{"formula": "m-HfO2", "case": "Ti_Hf, charge +1, spin 1/2, about C1 symmetry, nucleus: O with 3 Hf at 2.05 to 2.12 Å, 2.73 Å from the atom with the most spin", "xc": "DFT-HSE06", "isotropic hyperfine parameter a for ¹⁷O [MHz]": -2.31, "b(¹⁷O) in A∥ = a + 2b [MHz]": -3.88, "¹⁷O NQCC [MHz]": -0.62, "asymmetry parameter η": 0.72, "N↑ − N↓ in the atom's Voronoi cell [electrons]": 0.020, "p-projected spin magnetization within the atom's PAW sphere [electrons]": 0.019}
{"formula": "Si(100)-(2×1), with one OH and one H on each dimer, and every OH on the same side of the row", "case": "etch step (*Si)2(*SiH)Si(OH) + HF(g) + HF(g) → (*Si)2(*SiH)SiF + HF(g) + H2O(g) (HF replacing OH, with a second HF as the proton's relay), 1.18 nm² cell", "xc": "HSE06-D3(BJ)//r2SCAN+rVV10", "remark": "r2SCAN+rVV10 missed its lab check on barriers; a barrierless path may exist; a higher saddle may lie on the way; the saddle covers only a later part of the step; the saddle covers only part of the step", "reverse reaction barrier with the products still adsorbed [eV]": 0.56}
{"formula": "the reaction CH3NH2* → CH3NH* + H* on Sc/Si-terminated ScSi(010) (axes c < a < b)", "xc": "harmonic transition-state theory on r2SCAN+rVV10//rev-vdW-DF2", "remark": "the same calculation in rev-vdW-DF2 missed its lab check on barriers", "log10 of the backward rate constant in site⁻¹ s⁻¹ at 300 °C and unit coverages": -1.5, "log10 of the reactive uptake coefficient per gas-surface collision at T = 300 °C": -1.1}
{"formula": "amorphous oxide of In and Zn in the atomic ratio 1:3", "case": "Zn atom (bonded to 4 O at 1.95 to 2.06 Å), defect-free, quenched sample 2", "xc": "HSE06 on r2SCAN geometries", "remark": "such values missed their lab check; a learned potential made the glass", "⁶⁷Zn NMR quadrupolar coupling parameter C_Q [MHz]": 23.1}
{"formula": "gaseous GaCl3(thf)", "case": "name: trichloro(tetrahydrofuran)gallium", "xc": "binary-encounter-Bethe (BEB) theory on Hartree-Fock orbitals with an ωB97M-V threshold", "remark": "not checked against measurements", "⟨σ_ion v⟩ for Maxwellian electrons at kT_e = 2 eV [m³/s]": 2.9e-16, "⟨σ_ion v⟩ for Maxwellian electrons at kT_e = 3 eV [m³/s]": 3e-15, "⟨σ_ion v⟩ for Maxwellian electrons at kT_e = 5 eV [m³/s]": 2.4e-14, "⟨σ_ion v⟩ for Maxwellian electrons at kT_e = 10 eV [m³/s]": 1.4e-13}
{"formula": "hydrogenated amorphous silicon carbonitride (SiCN:H) with 39% H (modelled as Si36N22C28H54)", "case": "reaction Si-N + H2S → Si-SH + H-N of one molecule with one Si-N bond, lowest found in a search over such bonds", "xc": "r2SCAN on r2SCAN+rVV10 geometries", "remark": "barely checked against measurements; the glass is a bond-switching model; probably about 0.2 eV too low, to judge by coupled cluster on molecules; not counting bonds whose product is barely a minimum; the attacked bond doesn't fully break; a higher saddle may lie on the way", "transition-state energy relative to the gas-phase molecule and pristine glass [eV]": 0.44}
{"formula": "substrate-free ZrO2 film with a thickness of 8 cation layers, cut parallel to the (101) plane of the polar Pca21 crystal", "case": "polar axis c, in-plane lattice relaxed, with areas as cut, bare, faces named by its polarization as cut", "xc": "r2SCAN+rVV10", "remark": "not checked against measurements; the film left that phase as it relaxed, and what it became depends on the search", "effective coordination number (ECoN) of cation layer 7 from the positive polar face": 6.3, "effective coordination number (ECoN) of cation layer 8 from the positive polar face": 5.7}
{"formula": "O(2×2)/Ru(0001) surface with hcp-site O at 1/4 ML coverage", "case": "surface Ru atom (bonded to O and 9 Ru, and to Cl of the adsorbate; 1.1 Å below the adsorbate-free surface's top heavy atom; one of 2 alike) beside reacted MoO2Cl2 (split into ClMoO2 (on O and Ru) and Cl (on Ru)), coverage 0.99 per nm²", "xc": "PBEsol ΔSCF on r2SCAN+rVV10 geometries", "remark": "its lab check passed, but had no case like this; other products may be lower", "EB(Ru 3d5/2) (EF = 0, calibrated to one experimental line) [eV]": 280.15, "Ru 3d5/2 core-level shift with respect to the substrate line [eV]": 0.16}